Simulation summary

Q: What does r2SCAN give for Pt<sub>3</sub>Au<sub>2</sub>Cu [P-3m1, no. 164] (uniaxial strain ε = -1% along [1-100])?
A: The average transverse strain is 0.361 %.

Task: estimate the r2SCAN result for Sc2HfCu [P4/mmm] (+1% uniaxial strain along [001]).
Answer: average transverse strain -0.308 %

Q: What does r2SCAN give for Ga<sub>3</sub>NP<sub>2</sub> [I-4m2, no. 119] (uniaxial strain ε = -3% along [001])?
A: The average transverse strain is 0.965 %.

Task: estimate the r2SCAN result for V<sub>2</sub>Pt<sub>3</sub>Zn [P4/mmm, no. 123] (uniaxial strain ε = +0.75% along [001]).
Answer: average transverse strain -0.209 %

Q: What does HSE06 give for SrCuSeF [P4/nmm] (-2% uniaxial strain along [110])?
A: The average transverse strain is 0.741 %.

Q: What does r2SCAN give for GeSiO4 [I41md] (-1% uniaxial strain along [110])?
A: The average transverse strain is 0.301 %.

Task: estimate the r2SCAN+D3(BJ) result for ordered Ge<sub>0.5</sub>Si<sub>0.5</sub>C [P-6m2, no. 187] (uniaxial strain ε = +0.5% along [1-100]).
Answer: average transverse strain -0.059 %

Task: estimate the r2SCAN result for AcZn<sub>2</sub>VN<sub>4</sub> [I-42m, no. 121] (uniaxial strain ε = -1% along [001]).
Answer: average transverse strain 0.296 %